Calculated properties

ordered Rb0.5Li0.5Br(100) (#63) (RbLiBr2 termination above RbLiBr2, from the bulk band edges) was studied in r2SCAN+rVV10, where its ionization energy equals 6.57 eV. DyCr2Si2(103) (#139) (Cr termination above Si) was studied in r2SCAN meta-GGA, where its work function equals 3.97 eV. GdNi4Au (#216) was studied in r2SCAN meta-GGA, where its theoretical band gap with spin-orbit coupling equals 0.00 eV. ordered InAs0.5P0.5(001) (#115) (half a layer of In termination above As, from the bulk band edges) was studied in HSE06 hybrid DFT, where its electron affinity equals 4.02 eV. Within HSE06 hybrid DFT, the Pr_i defect in Pr2(HPO3)3·H2O (#14) (remark: 4f levels left out) is found to have a transition level above valence band (+3/+2) of 4.10 eV, a transition level below conduction band (+3/+2) of 3.32 eV, a transition level above valence band (+2/+1) of 4.92 eV, a transition level below conduction band (+2/+1) of 2.51 eV, a transition level above valence band (+1/0) of 5.15 eV and a transition level below conduction band (+1/0) of 2.27 eV. GdVO4(100) (#141) (O termination above GdVO2) was studied in r2SCAN meta-GGA, where its filled surface states above valence top equals 0.39 eV and its tensile surface stress averaged over directions equals 1.2 N/m. MgIr4ZnGa2(001) (#123) (MgGa termination above 2 Ir) was studied in r2SCAN meta-GGA, where its work function equals 2.43 eV. Within r2SCAN with HSE06 band edges, Mo on As's site in Ca2BiO2(AsO4) (Cmc21) (in the growth that favours it most) is found to have a formation energy with Fermi level at valence band top (charge +1) of -1.84 eV, a formation energy with Fermi level at valence band top (charge 0) of 1.14 eV and a formation energy with Fermi level at valence band top (charge -1) of 4.89 eV. Within r2SCAN+rVV10 with HSE06 band edges, the Tl_S defect in Tl2SiS3 (#2) (Wyckoff 2i, at 0.13 0.51 0.23 in direct coordinates) (remark: further charges may be stable) is found to have a zero phonon line (hole capture at charge 0) of 1.87 eV, a relaxation energy (hole capture at charge 0) of 0.44 eV, a mean phonon energy (hole capture at charge 0) of 15 meV, a classical barrier to nonradiative capture (hole capture at charge 0) of 1.16 eV, an emission peak if radiative (hole capture at charge 0) of 1.43 eV and an emission width at 300 K (hole capture at charge 0) of 0.36 eV. The Cu_Y defect in YAG (Y3Al5O12) (#230) was studied in HSE06 hybrid DFT, where its transition level above valence band (0/-1) equals 1.06 eV, its transition level below conduction band (0/-1) equals 5.24 eV, its transition level above valence band (-1/-2) equals 3.99 eV and its transition level below conduction band (-1/-2) equals 2.31 eV. Within r2SCAN with HSE06 band edges, the Al_Sn defect in alpha-PbO2-type SnO2 (#60) (remark: further charges may be stable) is found to have a zero phonon line (electron capture at charge 0) of 1.66 eV, a relaxation energy (electron capture at charge 0) of 1.09 eV, a mean phonon energy (electron capture at charge 0) of 54 meV, a lower bound on the Huang Rhys factor (electron capture at charge 0) of 20.3 and a classical barrier to nonradiative capture (electron capture at charge 0) of 0.07 eV. Within r2SCAN with HSE06 band edges, the Mg_i defect in WO3 (#14) (defect formation energy minimized over growth conditions) (remark: further charges may be stable) is found to have a formation energy with Fermi level in mid gap of -1.59 eV.